SiO$_2$ (amorphous, 4.1 surface OH per nm²), C atom (in C6H6N; bonded to 2 C and N) of the adsorbed product of the step OH* + aniline → NHPh* + H2O, at a coverage of 0.69/nm²
functional: HSE06 ΔSCF on r²SCAN+rVV10 geometries
remark: not checked against measurements; one small patch, and a learned potential made the glass; the surface is metastable, as it has a lower form; the product may have lower forms
C 1s BE shift from C bonded to N and 2 C in aniline vapor: 0.01 eV

bare Mo(110) surface, C atom (bonded to 3 H and C; one of 3 alike) of intact adsorbed AlEt3, at a coverage of 0.89/nm²
functional: RPBE ΔSCF on r²SCAN+rVV10 geometries
remark: not checked against measurements; at best metastable, as a reacted form is lower
core-level C 1s binding-energy shift (relative to C bonded to 3 H and C in gaseous AlEt3, after adding the adsorbate-free surface's work function): -1.24 eV

bare C54-TiSi2(001), C atom (bonded to 2 H and C, and to Si and Ti of the surface; one of 2 alike) of intact adsorbed C2H4, coverage 0.64 per nm²
functional: RPBE ΔSCF on r²SCAN+rVV10 geometries
remark: not checked against measurements; the thin slab distorts; the surface is metastable, as it has a lower form
work-function-corrected C 1s BE shift (adsorbate-free surface Φ added) relative to C bonded to 2 H and C in gas-phase C$_2$H$_4$: -2.71 eV

a-Al$_2$O$_3$ (7.2 F/nm²), C atom (bonded to 3 H and In, and to Al of the surface) of intact adsorbed InMe3, at a coverage of 0.90/nm²
functional: HSE06 ΔSCF on r²SCAN+rVV10 geometries
remark: not checked against measurements; one small patch, and a learned potential made the glass; the surface is metastable, as it has a lower form; at best metastable, as a reacted form is lower; a bond of the surface opens
ΔBE(C 1s) vs. C bonded to 3 H and In in InMe3(g): 1.10 eV

bare Ru(0001) surface, C atom (bonded to H, 2 C and Ru; one of 6 alike) of intact adsorbed RuCp2, at a coverage of 0.99/nm²
functional: r²SCAN ΔSCF on r²SCAN+rVV10 geometries
remark: not checked against measurements; partly dissociated, with a bond stretched by over 18%; at best metastable, as a reacted form is lower
chemical shift of the carbon 1s binding energy relative to C with one H, 2 C and one Ru as neighbours in ruthenocene vapour, with the surface's pre-adsorption work function added: -0.40 eV
initial-state part of the C 1s shift (relative to C bonded to H, 2 C and Ru in gaseous RuCp2, after adding the adsorbate-free surface's work function): 1.97 eV
final-state (screening) part of the C 1s shift (relative to C bonded to H, 2 C and Ru in gaseous RuCp2, after adding the adsorbate-free surface's work function): -2.37 eV

SiO$_2$/4H-SiC (polar faces, model 4), C atom (bonded to 1 C at 1.57 Å and 3 Si at 1.92 to 1.95 Å; 1.6 Å from the defect's centre; 1.3 Å into the 4H-SiC from the interface at the Si face (0001) of 4H-SiC) at a C dangling bond (backed by three C, a C on a Si site of the top layer) (charge 0; spin moment 1 μB; 1.1 Å into the 4H-SiC from the interface at the Si face (0001) of 4H-SiC) in a stack
functional: HSE06 ΔSCF
remark: atoms' shifts narrowly missed their lab check; one small model of the interface; the mean of any spin-split line
C 1s BE shift vs. the same atom without the defect: 0.13 eV

F-terminated Si(100)-(2×1) (one F per dimer atom), C atom (bonded to H, N and C; one of 2 alike) of intact adsorbed pyridine, at a coverage of 0.85/nm²
functional: PBEsol ΔSCF on r²SCAN+rVV10 geometries
remark: not checked against measurements; at best metastable, as a reacted form is lower; less sure, as electrons probably drifted into a level that the hole pulls down
core-level C 1s binding-energy shift (relative to C bonded to H, N and C in gaseous pyridine): 0.63 eV

cubic diamond (C), N substitutional neighboring an O substitutional, charge +1, atom: C with 1 O at 1.51 Å and 3 C at 1.51 to 1.54 Å, 1.5 Å from the defect
functional: PBEsol ΔSCF on r²SCAN geometries
remark: such values missed their lab check
C 1s core-level shift (CLS) referenced to the ideal bulk crystal: 2.63 eV